DFT results

- C2F4-loss channel of H3Si–CF2CF3: OrbMol (a learned potential, on PBE0 structures) activation barrier 2.249 eV, energy of reaction 0.273 eV